## gaseous GaMe2(CH2Ph), name: (benzyl)dimethylgallium
G0W0@ωB97X-D3(BJ)//ωB97X-D3(BJ) results
remark: not checked against measurements
binding energy of occupied level 2 (counted from the highest, with levels of like energy grouped): 9.1 eV
binding energy of occupied level 3 (counted from the highest, with levels of like energy grouped): 9.8 eV
binding energy of occupied level 4 (counted from the highest, with levels of like energy grouped): 10.3 eV
binding energy of occupied level 5 (counted from the highest, with levels of like energy grouped): 12.0 eV
binding energy of occupied level 6 (counted from the highest, with levels of like energy grouped): 12.4 eV
binding energy of occupied level 7 (counted from the highest, with levels of like energy grouped): 13.3 eV

## a-ZrO2/a-Al2O3 stack, Al atom (bonded to 3 O at 1.86 to 1.90 Å and 1 Zr at 3.03 Å; 1.7 Å from the defect's centre; 1.7 Å into the amorphous Al2O3 from the interface) at an O vacancy (charge -1; spin moment 1 μB; 0.1 Å into the amorphous Al2O3 from the interface) in a stack
PBEsol ΔSCF on HSE06 geometries results
remark: atoms' shifts narrowly missed their lab check; one small model of the interface; the frozen core made Al's shifts 12% off in test molecules
initial-state part of the Al 2p shift (relative to the same atom without the defect): -0.65 eV
final-state (screening) part of the Al 2p shift (relative to the same atom without the defect): -0.73 eV

## 4H-SiC, substitutional P impurity at the C site next to a substitutional vanadium impurity at the Si site, 4H polytype, charge +1, spin 1/2, on the quasi-cubic site of C and the quasi-cubic site of Si, about Cs symmetry, nucleus: Si with 4 C at 1.86 to 1.89 Å, 3.22 Å from the atom with the most spin, mean of 2 alike
DD-PBE0 on HSE06 geometries results
net spin on the atom (in its Voronoi cell): 0.004 electrons

## α-cristobalite SiO2(101) surface with 4.9 single silanol groups/nm², reaction O-Ta(NMe2)2(OH)2* + H2O → O-Ta(NMe2)(OH)3* + HNMe2 (co-reactant's ligand exchange; following O-H* + Ta(NMe2)5 → O-Ta(NMe2)4* + HNMe2 and then O-Ta(NMe2)4* + H2O → O-Ta(NMe2)3(OH)* + HNMe2 and then O-Ta(NMe2)3(OH)* + H2O → O-Ta(NMe2)2(OH)2* + HNMe2; the grafted Ta is bonded to one O and one OH of the surface), A_cell = 1.63 nm²
r2SCAN+rVV10 results
remark: this method missed its lab check on barriers
activation barrier (from the adsorbed state): 0.35 eV
transition-state energy (relative to the separated reactants): -0.46 eV
reverse barrier (from the adsorbed products): 1.02 eV
overall barrier (largest rise from any state to a later one, desorption included): 1.36 eV

## non-polar orthorhombic (Pbcn) HfO2 with N on 1.56% of the anion sites and F on 1.56% of the anion sites, σ = 0, Hf32O62NF supercell
r²SCAN results
remark: not checked against measurements
energy relative to the polar Pca21 phase: 30.2 meV per formula unit

## Nb2O5 with an amorphous structure, reaction Nb-O + HF → Nb-F + H-O of one molecule with one Nb-O bond, one representative site, d(Nb–O) = 2 Å, ∠Nb–O–Nb = 163°, attacked Nb bound to 6 O, leaving O to 2 Nb
transition-state theory on r2SCAN+rVV10 results
remark: not checked against measurements; a learned potential made the glass; other bonds change too; includes the molecule's move from another atom, where it may react more easily; the attacked bond doesn't fully break; no tunnelling or back reaction
log10 of the prefactor in s⁻¹ (including the zero-point term, 25 °C): 13.5
log10 of the prefactor in s⁻¹ (including the zero-point term, 400 °C): 13.1
log10 of the prefactor in s⁻¹ (including the zero-point term, 900 °C): 13.0

## V_O + N near the interface of m-HfO2(001) on amorphous SiO2, m-HfO2 side of interface 1, defect-interface separation 2.5 Å
HISS results
remark: one site in one model; includes a wider rearrangement of the stack; the same calculation in HSE06 missed its lab check
transition level above valence band of monoclinic HfO2 (+5/+4): 0.29 eV
transition level above valence band of monoclinic HfO2 (+4/+3): 1.34 eV
transition level above valence band of monoclinic HfO2 (+3/+2): 1.69 eV

## otherwise passivated Si(110):H surface, reaction BH2* + H* → BH* + H2(g) (elimination from an adsorbed fragment; the group's H leaves with the other site's H) at two bonded surface atoms (Ge-BH2 and Ge-H), A_cell = 1.25 nm²
HSE06-D3(BJ)//r2SCAN+rVV10 results
remark: its k-points omit Γ, so the gap may be too wide
calculated gap of the thin slab with its surface states (before the step): 2.33 eV
highest occupied level of the slab (before the step, relative to vacuum): -5.51 eV
lowest unoccupied level of the slab (before the step, relative to vacuum): -3.18 eV
calculated gap of the thin slab with its surface states (after the step, with any gaseous product gone): 2.01 eV
highest occupied level of the slab (after the step, with any gaseous product gone, relative to vacuum): -5.34 eV
lowest unoccupied level of the slab (after the step, with any gaseous product gone, relative to vacuum): -3.33 eV

## Mn diffusion along the coincidence interface of Cu(111) with Al-terminated α-Al2O3(0001), domain-matched at 13:4 surface unit cells, 13.9° twist, Al2O3 carrying strains of -4.2% and -4.2%
GGA-PBEsol results
remark: the same calculation in r2SCAN missed its lab check; an idealized interface; the cell's two interfaces act on each other across the thin layer
migration barrier of the pair of substitutional Mn and a vacancy on Cu sites (along [-101]): 1.65 eV
migration barrier of the pair of substitutional Mn and a vacancy on Cu sites (along [1-21]): 1.65 eV
migration barrier of the Mn interstitial or interstitialcy (along [-101]): 1.25 eV
migration barrier of the Mn interstitial or interstitialcy (along [1-21]): 1.25 eV

## gas-phase addition reaction of WOF4 with HBr giving W(OH)BrF4
r2SCAN-D4//ωB97X-D3(BJ) results
remark: not checked against measurements
activation enthalpy at 298 K (from separated reactants, singlet path): 61.7 kJ/mol

## thermal ALD of Ni2Al3 on Al-terminated Ni2Al3(10-11) from Ni(dmap)2, then Al(CH3)2Cl, then H2, doses: 10 Pa for 2 s then 100 Pa for 10 s then 100 Pa for 10 s, with 5 s purges, dmap: 1-dimethylamino-2-propoxide
a mean-field microkinetic model on optB88-vdW//rev-vdW-DF2 (worse than guessing on published processes) results
remark: this model missed its lab check; growth from the precursor alone may be false; the precursor already loosens a ligand as it lands; the model has no sink for the precursor's carbon, so any that stays limits growth; saturation is unsure, as dense layers rebuild the surface; no growth of Ni2Al3, with solid C favoured; that may be false, as this functional puts deposition too far uphill
net Al growth per cycle (100 °C): 0.00 atoms/nm²
net Ni growth per cycle (100 °C): 0.00 atoms/nm²

## gallium zinc oxide (amorphous, 1 Ga per 1 Zn), O atom (bonded to 2 Ga and 1 Zn at 1.83 to 2.05 Å) (the higher in coupling of 2 such), melt-quench model no. 5, without defects
r²SCAN results
remark: such values missed their lab check; a learned potential made the glass
quadrupole coupling C_Q of ¹⁷O: 6.44 MHz
field-gradient asymmetry η: 0.32